First-principles data

Crystal; Symmetry; System; Theory; Result
S2 Se2 Ta1 W1; P3m1, no. 156; substitutional Mo impurity at the W site (Mo_W), 1 out of 4; MS0; density of states within about 0.4 eV of the Fermi level 0.352 states/eV per atom
Ca4 In1 Pd1; C2/c, no. 15; -; SOGGA; density of states within about 0.4 eV of the Fermi level 0.683 states/eV per atom
Hf6Zr2N; Fm-3m; W substituting for Hf, 1 in 24; PET-OMat-S (machine-learned potential); substitution energy 1.08 eV
Ge2 Pd1 Pt1 Zr2; Pmc21, no. 26; -; r2SCAN; volume 17.1 Å³ per atom